Q: What does LAK on r²SCAN geometries give for SnO₂ (P42/mnm) doped on the Sn site at an atomic ratio Mn/(Mn+Sn) of 4.17% (1.1×10²¹ cm⁻³) (without spin-orbit coupling, periodic arrangement of neutral dopant atoms, undoped bulk r2SCAN cell dimensions) (remark: not checked against measurements)?
A: The mean energy of the majority-spin Mn d level in the conduction band relative to the VBM is 2.25 eV, the lower edge of the majority-spin Mn d band in the conduction band relative to the VBM is 2.19 eV, the upper band edge of the majority-channel Mn d states in the conduction band relative to the VBM is 2.30 eV, the occupation of the majority-spin Mn d level in the conduction band is 0.0 % and the fraction on Mn of the Mn d level in the majority-spin conduction band is 59 %.